[harmonic transition-state theory on r²SCAN+rVV10//rev-vdW-DF2] CH₃CH₂I* dissociation to CH₂CH₂I* + H* on PF₃/Ru(0001) with 2.9 PF₃ species/nm², simulation cell of 1.02 nm² in the surface plane (remark: the same calculation in rev-vdW-DF2 missed its lab check on clean surfaces' barriers; any barrier to entering the layer is left out): log10 of the reactive sticking probability at 300 °C, assuming no blocking by the layer = 0.0